DFT results

TPSS gives a neutral vacancy on the O sublattice (site 1 of 2) in α-boron trioxide (P3_121) (45-atom simulation cell) a computed largest gap near EF of 4.829 eV and a computed occupied-unoccupied gap of 4.829 eV. Experiment gives undoped B2O3 (α, hexagonal, P3121) a band gap of 9.0 eV.